DFT results

[transition-state theory on optB88-vdW//r2SCAN+rVV10] TiN(100) (clean surface), bis(acetylacetonato)dicarbonylruthenium adsorbed on a full inhibitor layer of butanethiol (bound by BuSH → C4H9S* + ½ H2; 5.6 per nm²), less one molecule per cell,, surface cell area 1.78 nm² (remark: not checked against measurements; its electronic state is in doubt; the reference layer relaxed to a lower form; with estimated vibrations): log10 of the rate constant of molecular desorption in s⁻¹ (150 °C) = 10.5, log10 of the rate constant of molecular desorption in s⁻¹ (250 °C) = 12.1
[transition-state theory on optB88-vdW//r2SCAN+rVV10] bare Cu(111) surface, tris(dimethylamino)silane adsorbed on a full inhibitor layer of aniline (bound by aniline → C6H6N* + ½ H2; 5.4 per nm²), surface cell area 1.48 nm² (remark: not checked against measurements; with estimated vibrations): log10 of the rate constant of molecular desorption in s⁻¹ (150 °C) = 12.3
[transition-state theory on optB88-vdW//r2SCAN+rVV10] amorphous SiO2 with 4.1 OH per nm², (tert-butylimido)tris(dimethylamido)tantalum adsorbed on a full inhibitor layer of (dimethylamino)trimethylsilane (bound by SiMe3(NMe2) + H* → SiC3H9* + C2H7N; 2.8 per nm²), less one molecule per cell,, 1.45 nm² cell (remark: not checked against measurements; one patch of a glass that a learned potential made; the slab has a lower form; with estimated vibrations): log10 of the rate constant of molecular desorption in s⁻¹ (150 °C) = 8.3, log10 of the rate constant of molecular desorption in s⁻¹ (250 °C) = 10.5, log10 of the rate constant of molecular desorption in s⁻¹ (350 °C) = 12.0
[transition-state theory on optB88-vdW//r2SCAN+rVV10] bare Ru(0001), bis(ethylcyclopentadienyl)ruthenium adsorbed on a full inhibitor layer of CF3C2H4SH (bound by CF3C2H4SH → C3H4SF3* + ½ H2; 5.7 per nm²), 1.57 nm² cell (remark: not checked against measurements; with estimated vibrations): log10 of the rate constant of molecular desorption in s⁻¹ (150 °C) = 10.7, log10 of the rate constant of molecular desorption in s⁻¹ (250 °C) = 12.2, log10 of the rate constant of molecular desorption in s⁻¹ (350 °C) = 13.1
[transition-state theory on rev-vdW-DF2//r2SCAN+rVV10] bare W(110), tetrakis(dimethylamido)hafnium adsorbed on a full inhibitor layer of dichlorodimethylsilane (bound by SiMe2Cl2 → SiC2H6* + 2 Cl*; 2.0 per nm²), 1.48 nm² cell (remark: not checked against measurements; the inhibitors move aside, over an unknown barrier; with estimated vibrations): log10 of the rate constant of molecular desorption in s⁻¹ (150 °C) = 12.8
[transition-state theory on optB88-vdW//r2SCAN+rVV10] amorphous HfO2 with 6.7 OH/nm², tetrakis(dimethylamido)hafnium adsorbed on a full inhibitor layer of butyl(dimethylamino)dimethylsilane (bound by SiMe2(nBu)(NMe2) + H* → SiC6H15* + C2H7N; 2.5 per nm²), surface cell area 1.19 nm² (remark: not checked against measurements; one patch of a glass that a learned potential made; with estimated vibrations): log10 of the rate constant of molecular desorption in s⁻¹ (150 °C) = 7.6, log10 of the rate constant of molecular desorption in s⁻¹ (250 °C) = 9.8, log10 of the rate constant of molecular desorption in s⁻¹ (350 °C) = 11.3